Simulation summary

A nanosheet of ScGeSe₃ (Cmc2₁) (2-layer slab) was studied in rVV10, where its density of states N(E) averaged over approximately E_F ± 0.2 eV equals 0.331 states/eV per atom.